Q: What does rev-vdW-DF2 give for solid Fe(C12H20P)2 (C12H20P has SMILES CCc1[p-]c(CC)c(CC)c1CC) (molecular solid crystallizing in C2/c, primitive cell containing 4 formula units)?
A: The mean Fe-P bond length is 2.286 Å, the mean Fe-C bond length is 2.073 Å, the shortest intermolecular H-H contact is 2.22 Å, the shortest intermolecular P-H contact is 2.93 Å and the shortest intermolecular C-H contact is 2.85 Å.